First-principles data

formula, symmetry, system, functional, result
ZrNiB4, Cmmm, "Pt substituting for Ni, 1 in 4", r2SCAN, ΔE_sub 1.0 eV
BaMgGe, P213, "(110) surface, 10.2 Å film", HSE06, specific surface energy 0.6 J/m²